First-principles data

[PET-OMat-S (machine-learned potential)] SnGeAs2 (space group I-42d) (remark: doubtful: it relaxed to a cell whose proportions differ from the given one's by over 8%): elastic constant C11 = 89.69 GPa, elastic constant C12 = 60.04 GPa, elastic constant C13 = 20.07 GPa, elastic constant C33 = 28.10 GPa, elastic constant C44 = 5.93 GPa
[PET-OMAD-S (machine-learned potential)] PtZn8 intermetallic (space group I4/mmm), same cell size and shape as PtAu8: elastic constant C11 = 20.57 GPa, elastic constant C12 = 33.57 GPa, elastic constant C13 = 29.66 GPa, elastic constant C33 = 46.58 GPa, elastic constant C44 = -3.76 GPa